Simulation summary

Q: What does r2SCAN+rVV10 give for Dy-doped antipolar orthorhombic Pbca Hf0.5Zr0.5O2 with 12.5% Dy on the cation sites and 3.12% charge-compensating O vacancies on the O sites (fully relaxed, single Hf14Zr14Dy4O62 SQS) (remark: not checked against measurements)?
A: The shortest axis of the pseudocubic unit cell is 5.064 angstrom, the pseudocubic lattice parameter bpc, with apc ≤ bpc ≤ cpc is 5.128 angstrom and the maximum pseudocubic lattice parameter is 5.261 angstrom.

Task: estimate the r2SCAN result for monoclinic HfO2, space group P21/c, with Ti substituted on 6.25% of the cation sublattice (epitaxially strained to the (111) plane of the polar phase at +3% biaxial strain, in its own lowest-energy orientation, single Hf30Ti2O64 SQS) (remark: not checked against measurements).
Answer: shortest axis of the pseudocubic unit cell 4.956 angstrom, pseudocubic lattice parameter bpc, with apc ≤ bpc ≤ cpc 5.139 angstrom and maximum pseudocubic lattice parameter 5.309 angstrom

Q: What does LDA give for Er-doped monoclinic ZrO2 (P21/c) with Er on 6.25% of cation sites and charge-compensating vacancies on 1.56% of O sites (fully relaxed, single Zr30Er2O63 SQS) (remark: not checked against measurements)?
A: The shortest axis of the pseudocubic unit cell is 5.118 angstrom, the pseudocubic lattice parameter bpc, with apc ≤ bpc ≤ cpc is 5.181 angstrom and the maximum pseudocubic lattice parameter is 5.266 angstrom.

Q: What does r2SCAN give for P42/nmc-phase HfO2 whose cation sites are 3.12% Ca and whose O sites are 1.56% vacant, the vacancies compensating the dopant (epitaxially strained to the (111) plane of the polar phase at -3% biaxial strain, in its own lowest-energy orientation, single Hf31CaO63 SQS) (remark: not checked against measurements; the tetragonal cell is distorted, and is tetragonal only on average)?
A: The shortest axis of the pseudocubic unit cell is 5.122 angstrom, the pseudocubic lattice parameter bpc, with apc ≤ bpc ≤ cpc is 5.124 angstrom and the maximum pseudocubic lattice parameter is 5.268 angstrom.

Task: estimate the HSE06 result for Hf0.5Zr0.5O2 in the monoclinic P21/c phase with cation-site fractions of 3.12% Al and 3.12% Ga and a compensating O-site vacancy fraction of 1.56% (fully relaxed, single Hf15Zr15AlGaO63 SQS) (remark: not checked against measurements).
Answer: shortest axis of the pseudocubic unit cell 5.133 angstrom, pseudocubic lattice parameter bpc, with apc ≤ bpc ≤ cpc 5.151 angstrom and maximum pseudocubic lattice parameter 5.314 angstrom

Task: estimate the HSE06 result for P42/nmc-phase Hf0.5Zr0.5O2 whose cation sites are 12.5% Y and whose O sites are 3.12% vacant, the vacancies compensating the dopant (fully relaxed, single Hf14Zr14Y4O62 SQS) (remark: not checked against measurements; the tetragonal cell is distorted, and is tetragonal only on average).
Answer: shortest axis of the pseudocubic unit cell 5.113 angstrom, pseudocubic lattice parameter bpc, with apc ≤ bpc ≤ cpc 5.113 angstrom and maximum pseudocubic lattice parameter 5.160 angstrom

Task: estimate the HSE06 result for the tetragonal polymorph (P42/nmc) of ZrO2 alloyed with cerium on 12.5% of the metal sites with the solute atoms clustered next to one another (unstrained Zr28Ce4O64 supercell) (remark: not checked against measurements).
Answer: shortest axis of the pseudocubic unit cell 5.117 angstrom, pseudocubic lattice parameter bpc, with apc ≤ bpc ≤ cpc 5.117 angstrom and maximum pseudocubic lattice parameter 5.239 angstrom

Task: estimate the HSE06 result for HfO2 with the monoclinic P21/c structure and dual cation substitution by Ga (9.38%) and P (9.38%) (fully relaxed, single Hf26Ga3P3O64 SQS) (remark: not checked against measurements).
Answer: shortest axis of the pseudocubic unit cell 5.079 angstrom, pseudocubic lattice parameter bpc, with apc ≤ bpc ≤ cpc 5.197 angstrom and maximum pseudocubic lattice parameter 5.356 angstrom

Q: What does r2SCAN+rVV10 give for Hf0.5Zr0.5O2 with the monoclinic P21/c structure and dual cation substitution by Lu (12.5%) and Ta (12.5%) (fully relaxed, single Hf12Zr12Lu4Ta4O64 SQS) (remark: not checked against measurements)?
A: The shortest axis of the pseudocubic unit cell is 5.106 angstrom, the pseudocubic lattice parameter bpc, with apc ≤ bpc ≤ cpc is 5.214 angstrom and the maximum pseudocubic lattice parameter is 5.265 angstrom.

Task: estimate the r2SCAN+rVV10 result for tetragonal (P42/nmc) HfO2 with Ti on 9.38% of the cation sites (stress-free, one quasi-random Hf29Ti3O64 cell) (remark: not checked against measurements; the tetragonal cell is distorted, and is tetragonal only on average).
Answer: shortest axis of the pseudocubic unit cell 5.029 angstrom, pseudocubic lattice parameter bpc, with apc ≤ bpc ≤ cpc 5.046 angstrom and maximum pseudocubic lattice parameter 5.202 angstrom

Task: estimate the PBEsol result for P42/nmc-phase Hf0.5Zr0.5O2 whose cation sites are 3.12% Ba and whose O sites are 1.56% vacant, the vacancies compensating the dopant (epitaxially strained to the (001) plane of the polar phase at -2% biaxial strain, in its own lowest-energy orientation, single Zr16Hf15BaO63 SQS) (remark: not checked against measurements; the tetragonal cell is distorted, and is tetragonal only on average).
Answer: shortest axis of the pseudocubic unit cell 4.936 angstrom, pseudocubic lattice parameter bpc, with apc ≤ bpc ≤ cpc 5.157 angstrom and maximum pseudocubic lattice parameter 5.187 angstrom

Task: estimate the LDA result for ZrO2 in the monoclinic P21/c phase (0% biaxial strain relative to the polar phase's (111) plane, lowest-energy orientation for this phase) (remark: not checked against measurements; the monoclinic phase is strongly distorted).
Answer: shortest axis of the pseudocubic unit cell 5.045 angstrom, pseudocubic lattice parameter bpc, with apc ≤ bpc ≤ cpc 5.148 angstrom and maximum pseudocubic lattice parameter 5.338 angstrom

Q: What does LDA give for Ce-doped tetragonal Hf0.5Zr0.5O2 (P42/nmc) with 6.25% of the cation sites substituted (epitaxially strained to the (111) plane of the polar phase at +3% biaxial strain, in its own lowest-energy orientation, single Hf15Zr15Ce2O64 SQS) (remark: not checked against measurements; the tetragonal cell is distorted, and is tetragonal only on average)?
A: The shortest axis of the pseudocubic unit cell is 5.076 angstrom, the pseudocubic lattice parameter bpc, with apc ≤ bpc ≤ cpc is 5.112 angstrom and the maximum pseudocubic lattice parameter is 5.203 angstrom.

Q: What does r2SCAN give for Ba-doped polar orthorhombic ZrO2 (Pca2₁) with Ba on 3.12% of cation sites and charge-compensating vacancies on 1.56% of O sites (epitaxially strained to the (001) plane of the polar phase at -2% biaxial strain, in its own lowest-energy orientation, single Zr31BaO63 SQS) (remark: not checked against measurements)?
A: The shortest axis of the pseudocubic unit cell is 4.973 angstrom, the pseudocubic lattice parameter bpc, with apc ≤ bpc ≤ cpc is 5.202 angstrom and the maximum pseudocubic lattice parameter is 5.325 angstrom.

Task: estimate the r2SCAN result for Sr-doped polar orthorhombic ZrO2 (Pca2₁) with Sr on 3.12% of cation sites and charge-compensating vacancies on 1.56% of O sites (epitaxially strained to the (111) plane of the polar phase at 0% biaxial strain, in its own lowest-energy orientation, single Zr31SrO63 SQS) (remark: not checked against measurements).
Answer: shortest axis of the pseudocubic unit cell 5.078 angstrom, pseudocubic lattice parameter bpc, with apc ≤ bpc ≤ cpc 5.120 angstrom and maximum pseudocubic lattice parameter 5.296 angstrom

Q: What does r2SCAN give for Ti-doped tetragonal Hf0.5Zr0.5O2 (P42/nmc) with 6.25% of the cation sites substituted (epitaxially strained to the (001) plane of the polar phase at -3% biaxial strain, in its own lowest-energy orientation, single Hf15Zr15Ti2O64 SQS) (remark: not checked against measurements; the tetragonal cell has distorted in this method)?
A: The shortest axis of the pseudocubic unit cell is 4.880 angstrom, the pseudocubic lattice parameter bpc, with apc ≤ bpc ≤ cpc is 5.107 angstrom and the maximum pseudocubic lattice parameter is 5.310 angstrom.

Task: estimate the PBEsol result for Be-doped antipolar orthorhombic Pbca ZrO2 with 3.12% Be on the cation sites and 1.56% charge-compensating O vacancies on the O sites (fully relaxed, single Zr31BeO63 SQS) (remark: not checked against measurements).
Answer: shortest axis of the pseudocubic unit cell 5.009 angstrom, pseudocubic lattice parameter bpc, with apc ≤ bpc ≤ cpc 5.082 angstrom and maximum pseudocubic lattice parameter 5.255 angstrom

Q: What does PBEsol give for tetragonal HfO2:In,Nb (P42/nmc, 3.12% In and 3.12% Nb relative to all cations) (fully relaxed, single Hf30InNbO64 SQS) (remark: not checked against measurements)?
A: The shortest axis of the pseudocubic unit cell is 5.047 angstrom, the pseudocubic lattice parameter bpc, with apc ≤ bpc ≤ cpc is 5.049 angstrom and the maximum pseudocubic lattice parameter is 5.181 angstrom.

Task: estimate the LDA result for P42/nmc-phase ZrO2 whose cation sites are 6.25% Sc and whose O sites are 1.56% vacant, the vacancies compensating the dopant (epitaxially strained to the (111) plane of the polar phase at -2% biaxial strain, in its own lowest-energy orientation, single Zr30Sc2O63 SQS) (remark: not checked against measurements).
Answer: shortest axis of the pseudocubic unit cell 5.010 angstrom, pseudocubic lattice parameter bpc, with apc ≤ bpc ≤ cpc 5.015 angstrom and maximum pseudocubic lattice parameter 5.091 angstrom

Task: estimate the r2SCAN+rVV10 result for monoclinic (P21/c) Hf0.5Zr0.5O2 with Nd on 12.5% of the cation sites and compensating vacancies on 3.12% of the O sites (stress-free, one quasi-random Hf14Zr14Nd4O62 cell) (remark: not checked against measurements).
Answer: shortest axis of the pseudocubic unit cell 5.178 angstrom, pseudocubic lattice parameter bpc, with apc ≤ bpc ≤ cpc 5.245 angstrom and maximum pseudocubic lattice parameter 5.325 angstrom

Task: estimate the r2SCAN+rVV10 result for vacancy-compensated P42/nmc ZrO2 with 12.5 cation% La and 3.12% of the O sites empty (dopants filling adjacent cation layers in sequence, layer normal along c of the polar phase) (unstrained Zr28La4O62 supercell) (remark: not checked against measurements; the tetragonal cell is distorted, and is tetragonal only on average).
Answer: shortest axis of the pseudocubic unit cell 5.153 angstrom, pseudocubic lattice parameter bpc, with apc ≤ bpc ≤ cpc 5.200 angstrom and maximum pseudocubic lattice parameter 5.207 angstrom

Task: estimate the r2SCAN result for Ga-doped monoclinic Hf0.5Zr0.5O2 (P21/c) with Ga on 6.25% of cation sites and charge-compensating vacancies on 1.56% of O sites (epitaxially strained to the (001) plane of the polar phase at +2% biaxial strain, in its own lowest-energy orientation, single Hf15Zr15Ga2O63 SQS) (remark: not checked against measurements).
Answer: shortest axis of the pseudocubic unit cell 5.137 angstrom, pseudocubic lattice parameter bpc, with apc ≤ bpc ≤ cpc 5.139 angstrom and maximum pseudocubic lattice parameter 5.369 angstrom

Q: What does r2SCAN give for B-doped antipolar orthorhombic Pbca ZrO2 with 12.5% B on the cation sites and 3.12% charge-compensating O vacancies on the O sites (fully relaxed, single Zr28B4O62 SQS) (remark: not checked against measurements)?
A: The shortest axis of the pseudocubic unit cell is 5.053 angstrom, the pseudocubic lattice parameter bpc, with apc ≤ bpc ≤ cpc is 5.126 angstrom and the maximum pseudocubic lattice parameter is 5.235 angstrom.

Task: estimate the HSE06 result for P42/nmc-phase ZrO2 whose cation sites are 12.5% Sm and whose O sites are 3.12% vacant, the vacancies compensating the dopant (fully relaxed, single Zr28Sm4O62 SQS) (remark: not checked against measurements; the tetragonal cell is distorted, and is tetragonal only on average).
Answer: shortest axis of the pseudocubic unit cell 5.146 angstrom, pseudocubic lattice parameter bpc, with apc ≤ bpc ≤ cpc 5.147 angstrom and maximum pseudocubic lattice parameter 5.174 angstrom